tetragonal BaHfN2 in No. 129 | r2SCAN + SOC | undoped carriers of each sign (900 K): 6e+15 per cm³
orthorhombic SrYCuTe2S in No. 63 | r2SCAN + SOC (remark: The undoped crystal's own electrons and holes change the coefficient by 10 μV/K or more up to 10¹⁸ per cm³ at 900 K, and the second set's often at heavier doping and lower temperature too. Those values hang on the gap, and on giving electrons and holes the same relaxation time. r2SCAN usually makes a gap too narrow. HSE06 gives these bands a gap of 1.04 eV) | undoped carriers of each sign (600 K): 3.7e+16 per cm³ | undoped carriers of each sign (900 K): 7.4e+17 per cm³
löllingite (iron diarsenide) | r2SCAN + SOC (remark: The undoped crystal's own electrons and holes change the coefficient by 10 μV/K or more up to 10¹⁹ per cm³ at 600 K and up to 10²⁰ at 900 K, and the second set's often at heavier doping and lower temperature too. Those values, of which some even have their sign reversed, hang on the gap, and on giving electrons and holes the same relaxation time. r2SCAN usually makes a gap too narrow. HSE06 gives these bands a gap of 1.29 eV) | undoped carriers of each sign (300 K): 1.2e+16 per cm³ | undoped carriers of each sign (600 K): 5e+18 per cm³ | undoped carriers of each sign (900 K): 5.2e+19 per cm³
tetragonal InTe in I4/mcm | HSE06 + SOC | undoped carriers of each sign (300 K): 5.4e+17 per cm³ | undoped carriers of each sign (600 K): 6.6e+18 per cm³ | undoped carriers of each sign (900 K): 2e+19 per cm³
HgAl2Te4 in I-4 | r2SCAN + SOC | undoped carriers of each sign (600 K): 1.1e+14 per cm³ | undoped carriers of each sign (900 K): 1.9e+16 per cm³
monoclinic Cu2HgGeTeSe3 in No. 8 | r2SCAN + SOC (remark: The undoped crystal's own electrons and holes change the coefficient by 10 μV/K or more up to 10¹⁹ per cm³ at 300 K, up to 10²⁰ at 600 K and up to 10²⁰ at 900 K, and the second set's often at heavier doping and lower temperature too. Those values, of which some even have their sign reversed, hang on the overlap, and on giving electrons and holes the same relaxation time. r2SCAN can close a real gap. HSE06 gives these bands a gap of 0.38 eV) | undoped carriers of each sign (300 K): 7.2e+18 per cm³ | undoped carriers of each sign (600 K): 2e+19 per cm³ | undoped carriers of each sign (900 K): 4.3e+19 per cm³
orthorhombic BaSr2As4 in No. 43 | HSE06 + SOC | undoped carriers of each sign (600 K): 3.2e+15 per cm³ | undoped carriers of each sign (900 K): 2.3e+17 per cm³
hexagonal CaZnSn in No. 194 | HSE06 + SOC | undoped carriers of each sign (300 K): 1.3e+20 per cm³ | undoped carriers of each sign (600 K): 1.5e+20 per cm³ | undoped carriers of each sign (900 K): 2e+20 per cm³